Simulation summary

Formula & Symmetry & Method & Result \\
\hline
La5Pt2N2 & Ima2 & r2SCAN+rVV10 & Fermi-level DOS projected onto La 5d orbitals (per eV per La atom) 0.74; Fermi-level DOS projected onto La 4f orbitals (per eV per La atom) 0.062; Fermi-level DOS projected onto Pt 5d orbitals (per eV per Pt atom) 0.14; Fermi-level DOS projected onto N 2p orbitals (per eV per N atom) 0.083 \\
ordered Mg2In0.5Ga0.5 & #12 & r2SCAN meta-GGA & Fermi-level DOS projected onto In 5s orbitals (per eV per In atom) 0.099; Fermi-level DOS projected onto In 5p orbitals (per eV per In atom) 0.35; Fermi-level DOS projected onto Ga 4s orbitals (per eV per Ga atom) 0.083; Fermi-level DOS projected onto Ga 4p orbitals (per eV per Ga atom) 0.37 \\
Y2CO & #15 & r2SCAN meta-GGA & Fermi-level DOS projected onto Y 4d orbitals (per eV per Y atom) 0.033; Fermi-level DOS projected onto C 2p orbitals (per eV per C atom) 0.097; Fermi-level DOS projected onto O 2p orbitals (per eV per O atom) 0.006 \\
Mg3Pd4Al2 & #164 & r2SCAN meta-GGA & Fermi-level DOS projected onto Pd 4d orbitals (per eV per Pd atom) 0.23; Fermi-level DOS projected onto Al 3p orbitals (per eV per Al atom) 0.59 \\
TiV2B6 & #191 & r2SCAN meta-GGA & Fermi-level DOS projected onto Ti 3d orbitals (per eV per Ti atom) 0.44; Fermi-level DOS projected onto V 3d orbitals (per eV per V atom) 1.02; Fermi-level DOS projected onto B 2p orbitals (per eV per B atom) 0.054 \\
V8CrMn2 & C2/m & r2SCAN meta-GGA & Fermi-level DOS projected onto V 3d orbitals (per eV per V atom) 1.01; Fermi-level DOS projected onto Cr 3d orbitals (per eV per Cr atom) 0.81; Fermi-level DOS projected onto Mn 3d orbitals (per eV per Mn atom) 0.56 \\
Zr2BBr2 & #166 & r2SCAN+rVV10 & Fermi-level DOS projected onto Zr 4d orbitals (per eV per Zr atom) 0.47; Fermi-level DOS projected onto B 2p orbitals (per eV per B atom) 0.12; Fermi-level DOS projected onto Br 4p orbitals (per eV per Br atom) 0.058 \\
Sc11Mg9Zn4 & #65 & r2SCAN meta-GGA & Fermi-level DOS projected onto Sc 3d orbitals (per eV per Sc atom) 1.32; Fermi-level DOS projected onto Zn 3d orbitals (per eV per Zn atom) 0.017 \\